DFT results

According to HSE06, BeZnSe2 (space group R3m) (under uniaxial strain of +3% in the [0001] direction) has a calculated VBM–CBM gap of 3.13 eV.

At the HSE06 level, YScIn2N4 (space group P4mm) shows a calculated VBM–CBM gap of 1.64 eV.